Simulation summary

We ran diffusion Monte Carlo on cohesion (with LDA's fixed nodes) on Ba$_{2}$Sb$_{2}$O$_{7}$ in Imma and found that its cohesive energy by diffusion Monte Carlo is 4.96 eV per atom.
We ran diffusion Monte Carlo on cohesion (with LDA's fixed nodes) on Ca$_{2}$SCl$_{2}$ in P$\bar{3}$m1 and found that its cohesive energy by diffusion Monte Carlo is 4.49 eV per atom.
We ran diffusion Monte Carlo on cohesion (with LDA's fixed nodes) on BaSn$_{2}$Br$_{6}$ in P$\bar{3}$1m and found that its cohesive energy by diffusion Monte Carlo is 3.22 eV per atom.
We ran diffusion Monte Carlo on cohesion (with LDA's fixed nodes) on YI2Cl in C2/m and found that its cohesive energy by diffusion Monte Carlo is 4.07 eV per atom.